Computed values

crystal, space group, case, method, remark, result
Ga4SiC4, P63mc, +0.75% biaxial strain in the (0001) plane, r2SCAN, doubtful: two programs disagree under PBEsol, energy relative to the unstrained cell 1.900 meV/atom
TiSn, P63/mmc, -, r2SCAN, -, lowest optical phonon at the zone centre (negative if imaginary) 59.65 cm⁻¹
orthorhombic Zn6Ni5Mn, Immm, -, r2SCAN, -, density of states within about 0.4 eV of the Fermi level 0.381 states/eV per atom; spin polarisation near the Fermi level -12.89 %; shear modulus (Hill average) 60.41 GPa; Young's modulus (Hill average) 160.1 GPa; largest spin moment on one atom 3.770 μB; Poisson's ratio (Hill average) 0.325
BaAs2O6, C2/c, -1.5% uniaxial strain along [001], r2SCAN, -, mean electron mass 0.49 m_e
orthorhombic Zn3IrTi4, Pmmm, -, r2SCAN, doubtful: it relaxed to a cell whose proportions differ from the given one's by over 8%, density of states within about 0.2 eV of the Fermi level 0.668 states/eV per atom; shear modulus (Hill average) 44.59 GPa; Young's modulus (Hill average) 121.5 GPa; Poisson's ratio (Hill average) 0.362; longitudinal speed of sound in a polycrystal 5.082 km/s; transverse speed of sound in a polycrystal 2.364 km/s
La3Au2Si4, C2/m, -, vdW-DF-cx, -, density of states within about 0.2 eV of the Fermi level 0.467 states/eV per atom
monoclinic PuGe2, C2/c, +1.5% [001] uniaxial strain, PBEsol, -, largest spin moment on one atom 4.944 μB
tetragonal PtRu7, P4/mmm, -, r2SCAN, -, reflectance at 589 nm 75.17 %; extinction coefficient at 589 nm 6.049; refractive index at 193 nm 0.754; extinction coefficient at 193 nm 2.349
monoclinic Pd2VTi2Zr3, C2, -, SG4, -, volume 17.4 Å³/atom
monoclinic C4H4O2, P21, "biaxial ε∥ = +1%, (001) plane", HSE06+D3, -, longest distance from C to its first shell of neighbours 1.429 Å; strain normal to the (001) plane -0.910 %
monoclinic ordered Al2Te1.5S1.5, Cm, -, MACE-MPA-0 (machine-learned potential), -, energy of formation -0.78 eV/atom
orthorhombic YSeCl, Pmmn, -, LDA (VWN), doubtful, mean electron mass 0.64 m_e